Calculated properties

Q: What does HISS give for AlTi2W (P4/mmm, #123)?
A: The DOS near E_F (about ±0.4 eV) is 0.394 states/eV per atom.

Task: estimate the HSE06 result for the point defect Ti_Zr (7-fold site) in Te4Zr5 (I4/m, #87) (sublattice concentration 1/15).
Answer: DOS near E_F (about ±0.4 eV) 0.538 states/eV per atom

Q: What does SOGGA11 give for the point defect Re_W in D019 Co3W (sublattice concentration 1/6)?
A: The DOS near E_F (about ±0.4 eV) is 0.923 states/eV per atom, the electron spin polarization in an energy window around E_F is -1.33 %, the total magnetic moment per cell is 3.008 μ_B and the largest local magnetic moment (spin contribution) is 0.197 μ_B.

Q: What does PBEsol give for the neutral point defect V_Ir in AuIr2Zn4 (Cmmm, #65) (supercell of 28 atoms)?
A: The DOS near E_F (about ±0.4 eV) is 0.305 states/eV per atom.

Q: What does AM05 give for the point defect Zr_Ta (site 1 of 2) in CTaTi (R3m, #160) (sublattice concentration 1/8)?
A: The DOS near E_F (about ±0.4 eV) is 0.652 states/eV per atom.

Q: What does r²SCAN give for the neutral point defect Au_i in Au14GeMn (Amm2, #38) (supercell of 32 atoms)?
A: The DOS near E_F (about ±0.4 eV) is 0.303 states/eV per atom, the electron spin polarization in an energy window around E_F is -2.62 %, the total magnetic moment per cell is 8.662 μ_B and the largest local magnetic moment (spin contribution) is 4.313 μ_B.

Q: What does r2SCAN+rVV10 give for MoSe3TeZr (P3m1, #156)?
A: The DOS near E_F (about ±0.4 eV) is 0.371 states/eV per atom.

Q: What does PBEsol give for the neutral point defect V_Sn in FS2SnSr (P4/nmm, #129) (supercell of 40 atoms)?
A: The DOS near E_F (about ±0.4 eV) is 0.327 states/eV per atom.

Task: estimate the r²SCAN result for the neutral point defect V_O (site 6 of 8) in NbO8Ti3 (Cm, #8) (supercell of 36 atoms).
Answer: DOS near E_F (about ±0.4 eV) 0.464 states/eV per atom

Q: What does PBEsol give for Sc substituting for Ta (site 3 of 3) in Ta5Ru3 (P4/mmm) (1 in 20)?
A: The DOS near E_F (about ±0.4 eV) is 0.894 states/eV per atom.

Task: estimate the r²SCAN result for TaNbFe6 (P4/mmm).
Answer: DOS near E_F (about ±0.4 eV) 0.842 states/eV per atom, electron spin polarization in an energy window around E_F -84.20 % and largest local magnetic moment (spin contribution) 1.968 μ_B

Q: What does r2SCAN+SOC give for P substituting for C in Hf4ZrC4 (I4/m) (1 in 16)?
A: The DOS near E_F (about ±0.4 eV) is 0.283 states/eV per atom.

Q: What does OFR2 give for the point defect Cl_S (4-fold site) in trivanadium tetrasulfide (P63/m, #176) (12.5% Cl substitution)?
A: The DOS near E_F (about ±0.4 eV) is 0.436 states/eV per atom.

Task: estimate the AM05 result for AlPt3 (I4/mcm, #140).
Answer: DOS near E_F (about ±0.4 eV) 0.510 states/eV per atom

Task: estimate the WC result for Heusler AlCu2Ti.
Answer: DOS near E_F (about ±0.4 eV) 0.469 states/eV per atom

Task: estimate the optB86b-vdW result for the neutral point defect V_Ta in K3O9Ta2Zr (P-3m1, #164) (supercell of 30 atoms).
Answer: DOS near E_F (about ±0.4 eV) 0.394 states/eV per atom